Q: What does PBEsol give for Sr2TiSnO6 (Pmm2)?
A: The formation enthalpy is -2.75 eV atom⁻¹.

Q: What does PBE+D3(BJ) give for TaW2MoS8 (Pmm2, No. 25) (uniaxial strain ∥ [100]: +2.4%, transverse dimensions constant)?
A: The electronic density of states near the Fermi level (within about 0.4 eV) is 0.217 states/eV per atom, the strain-induced change in total energy is 6.700 meV atom⁻¹ and the σ_uniaxial (tensile > 0) is 5.140 GPa.

Task: estimate the MACE-MPA-0 (machine-learned potential) result for Ru3Ag (Cmmm, No. 65).
Answer: bulk modulus B0 236 GPa

Task: estimate the vdW-DF-C09 result for iodine(V) oxide (I2O5) (P2_1/c, No. 14).
Answer: theoretical E_gap 2.52 eV

Q: What does HSE06@PBE give for Zn4GeSi3P8 (P-4, No. 81)?
A: The theoretical E_gap is 1.96 eV.

Task: estimate the LDA result for ZnCuO2 (P4/mmm, No. 123) (keeping the ZnCdO2 lattice).
Answer: N(EF) 0.442 states/eV per atom, mean Fermi speed 4.090 10⁵ m/s and maximum atom-resolved spin moment 0.000 μB

Q: What does PET-OMat-S (machine-learned potential) give for Si3Ge3N8 (Pm, No. 6) (+2.4% (001) biaxial strain, out-of-plane dimension fixed)?
A: The strain-induced change in total energy is 18.67 meV atom⁻¹ and the mean biaxial stress (tension positive) is 10.26 GPa.

Task: estimate the PBE result for Pd3NiCu2B (Fd-3m, No. 227).
Answer: net magnetization 0.00 μ_B/atom